DFT results

Calculations on Mg2V2O7 (space group P-3) with r²SCAN+rVV10 yield a bulk modulus of 67 GPa.
Calculations on a (101)-oriented Gd2Th2UO10 surface (space group Immm) with r²SCAN yield an energy of adsorption E_ad of H bound to an anion of -1.11 eV.
With r²SCAN+rVV10, we obtain for KPbCl3 (space group Pnma) a G-modulus of 8 GPa and an elastic modulus of 20 GPa.
Calculations on BaHf12C3N12 (space group C2/m) with r²SCAN yield an atomic volume of 14 A^3/atom.
With r²SCAN, we obtain for InZrF7 (space group P2_1/c) a G-modulus of 41 GPa and an elastic modulus of 99 GPa.
Calculations on a (100)-oriented Rb4Ag2H3I4F5 surface (space group P1) with r²SCAN+rVV10 yield an E_surf of 0.3 J/m².
Calculations on Li47TcO23N (space group Pm) with r²SCAN yield an atomic volume of 8 A^3/atom.
Calculations on K8Tl3MgNbO3F12 (space group I4mm) with DD-RSH-CAM with spin-orbit coupling yield a computed energy by which the lowest direct gap exceeds the band gap with the DD-RSH-CAM functional of 1.16 eV.
With r²SCAN+rVV10, we obtain for Mg2Sb3I (space group C2/c) a total (electronic + ionic) dielectric constant ε_0 for screening of a point charge of 10.8.
With r²SCAN, we obtain for a (021)-oriented TaWMoAl surface (space group Pmmm) a vacuum work function of 4.5 eV.
With r²SCAN, we obtain for Mg2Pd2Ag (space group P4/mbm) a formation energy per atom of -0.5 eV per atom.
With r²SCAN, we obtain for a (110)-oriented Cs2PbTe2 surface (space group Ibam) (remark: perhaps lowered by a distortion) an E_surf of 0.2 J/m².
With HSE06, we obtain for CaMg2AsP (space group P2/c) (carriers: holes) a smallest principal hole effective mass (HSE06) of 0.23 mₑ, a HSE06-calculated hole mass m_h along the highest-mass direction of 1.05 mₑ, an assured hole density-of-states effective mass (HSE06) of 0.52 mₑ, a p-type Fermi surface complexity factor calculated with the HSE06 hybrid functional of 1.2, an assured valence-band Fermi surface complexity factor N_v*K* from HSE06 of 1.2 and a minimum same-k energy spacing between the topmost valence band and the next near the valence band maximum in HSE06 of 0.07 eV.
Calculations on Zn11Mn6Fe6O32 (space group R-3m) with r²SCAN+U yield an atomic volume of 11 A^3/atom.
Calculations on a (115)-oriented Ir10Be3Ga7 surface (space group P4mm) with r²SCAN yield an E_surf of 1.9 J/m².
Calculations on NaZn2Ta2F15 (space group R-3c) with r²SCAN yield a bulk modulus of 13 GPa.